crystal & space group & functional & average volume per atom [Å^3/atom] \\
\hline
platinum iridium oxide PtIr$_2$O$_6$ & P2/m & r2SCAN & 10.7 \\